crystal  space group  system  functional  remark  result
GaAlAsSb  R3m  +1.6% biaxial strain in the (0001) plane, other dimensions held  PET-OMat-S (machine-learned potential)  -  energy relative to the unstrained cell 5.060 meV/atom; mean in-plane stress, positive in tension 1.825 GPa
Al10NbW  No. 149  +0.75% equibiaxial strain in (0001)  DFT (PBE)  -  energy relative to the unstrained cell 1.339 meV/atom; mean in-plane stress, positive in tension 1.721 GPa
AgCl5Li4  No. 166  uniaxial strain ε = -1% along [11-20]  DFT (PBE)  -  energy relative to the unstrained cell 0.284 meV/atom; uniaxial stress, positive in tension -0.431 GPa
rock-salt TiN  Fm-3m  +3% biaxial strain in the (001) plane, other dimensions held  GFN1-xTB (tight binding)  -  energy relative to the unstrained cell 28.40 meV/atom; mean in-plane stress, positive in tension 13.62 GPa
As2Ba2O2Zn3  No. 139  biaxially strained by +3% in the (100) plane, cell otherwise fixed  DFT (PBEsol)  doubtful  energy relative to the unstrained cell 13.46 meV/atom
HfO4Zr  No. 115  uniaxial strain ε = +2% along [110]  PET-OMat-S+D3(BJ) (machine-learned potential)  -  energy relative to the unstrained cell 5.805 meV/atom; uniaxial stress, positive in tension 8.320 GPa
Cu5Ni  No. 12  -1% equibiaxial strain in (001)  PET-OMAD-S (machine-learned potential)  -  energy relative to the unstrained cell 2.231 meV/atom; mean in-plane stress, positive in tension -3.302 GPa
AlGa2InO6  No. 146  uniaxial strain ε = -4.5% along [1-100]  DFT (PBE)  -  energy relative to the unstrained cell 17.81 meV/atom; uniaxial stress, positive in tension -12.02 GPa
C  -  2D sheet, uniaxial strain of -1% in the sheet plane, transverse to the shortest primitive vector  DFT (r2SCAN)  doubtful: the k-mesh, or the interpolation on it, may be too coarse  energy relative to the unstrained cell 2.933 meV/atom; uniaxial stress, positive in tension -3.404 N/m
HfO6SiSn  No. 3  uniaxial strain ε = +2% along [010]  DFT (PBEsol)  -  energy relative to the unstrained cell 0.986 meV/atom; uniaxial stress, positive in tension 0.810 GPa
AsMg2O5  No. 58  uniaxial strain ∥ [010]: -3%, transverse dimensions constant  SevenNet-0 (machine-learned potential)  -  energy relative to the unstrained cell 3.935 meV/atom; uniaxial stress, positive in tension -3.096 GPa
BaO6Ru2Sr  No. 38  [001]–[010] shear strain: +1.5%  SevenNet-0 (machine-learned potential)  -  energy relative to the unstrained cell 0.449 meV/atom; shear stress 0.732 GPa
Ag2CuSn  Pmm2  +3% biaxial strain in the (010) plane, other dimensions held  DFT (PBE)  doubtful  energy relative to the unstrained cell 16.50 meV/atom
Co2Fe3Mn  No. 164  -1% equibiaxial strain in (10-10)  PET-OMat-S (machine-learned potential)  -  energy relative to the unstrained cell 2.716 meV/atom; mean in-plane stress, positive in tension -3.881 GPa
As4GeRb2Zn3  No. 21  -1% equibiaxial strain in (001)  PET-MAD-S 1.6 (machine-learned potential)  -  energy relative to the unstrained cell 0.892 meV/atom; mean in-plane stress, positive in tension -0.584 GPa
CdKSb  No. 129  uniaxial strain ε = -1.5% along [110]  SevenNet-0+D3(BJ) (machine-learned potential)  -  energy relative to the unstrained cell 0.444 meV/atom; uniaxial stress, positive in tension -0.310 GPa
BaO9Sr2Ti3  No. 123  -1.6% equibiaxial strain in (001)  rigid-ion Morse (force field)  -  energy relative to the unstrained cell 4.941 meV/atom; mean in-plane stress, positive in tension -4.136 GPa
AuNiO2  No. 194  uniaxial strain ∥ [1-100]: +3%, transverse dimensions constant  MACE-MPA-0 (machine-learned potential)  -  energy relative to the unstrained cell 5.248 meV/atom; uniaxial stress, positive in tension 4.605 GPa
CoNi3Si8  No. 65  +1% equibiaxial strain in (001)  GFN1-xTB (tight binding)  -  energy relative to the unstrained cell 0.934 meV/atom; mean in-plane stress, positive in tension 1.031 GPa
Ge2O6Sn  No. 15  +1% equibiaxial strain in (001)  DFT (r2SCAN)  -  energy relative to the unstrained cell 1.490 meV/atom; mean in-plane stress, positive in tension 1.788 GPa
Ga2O5Si  No. 58  biaxially strained by +1% in the (010) plane, cell otherwise fixed  DFT (PBE)  -  energy relative to the unstrained cell 1.974 meV/atom; mean in-plane stress, positive in tension 2.883 GPa
Cl4PbSn  -  2D sheet, +1% uniaxial strain along the shortest lattice vector  SevenNet-0 (machine-learned potential)  -  energy relative to the unstrained cell 0.191 meV/atom; uniaxial stress, positive in tension 0.115 N/m
As2Mg3  No. 224  +2.4% equibiaxial strain in (001)  DFT (PBEsol)  -  energy relative to the unstrained cell 8.377 meV/atom; mean in-plane stress, positive in tension 2.322 GPa
Ba2ZrPbO6  P4/mmm  +1% biaxial strain in the (110) plane, other dimensions held  PET-OMat-S (machine-learned potential)  -  energy relative to the unstrained cell 2.842 meV/atom; mean in-plane stress, positive in tension 2.821 GPa
GeSe  -  2D sheet, ε_biax = -0.8% in plane  PW91  -  energy relative to the unstrained cell 1.221 meV/atom; mean in-plane stress, positive in tension -0.466 N/m
CuSb4AlTe8  C2/m  +2% uniaxial strain along [010]  DFT (LDA)  -  energy relative to the unstrained cell 1.635 meV/atom; uniaxial stress, positive in tension 0.963 GPa
β-BeO  -  -2% equibiaxial strain in (001)  Tersoff (force field)  -  energy relative to the unstrained cell 12.27 meV/atom; mean in-plane stress, positive in tension -12.69 GPa
rutile GeO2  No. 136  [100]–[001] shear strain: +2.25%  DFT (PBE)  -  energy relative to the unstrained cell 2.001 meV/atom; shear stress 2.924 GPa
AgCu5Cl6  P3m1  -1.5% uniaxial strain along [11-20]  DFT (LDA)  -  energy relative to the unstrained cell 0.390 meV/atom; uniaxial stress, positive in tension -0.376 GPa
In3Ga3S2Se4  Cm  -0.75% biaxial strain in the (001) plane  SevenNet-0+D3(BJ) (machine-learned potential)  -  energy relative to the unstrained cell 0.554 meV/atom; mean in-plane stress, positive in tension -0.464 GPa
rutile F2Zn  No. 136  [001]–[100] shear strain: +2.25%  PBE+D3(BJ)  -  energy relative to the unstrained cell 0.643 meV/atom; shear stress 0.754 GPa
KSn2AsBr2  P-6m2  +3.6% shear strain between [0001] and [11-20]  DFT (r2SCAN)  -  energy relative to the unstrained cell 2.133 meV/atom; shear stress 0.614 GPa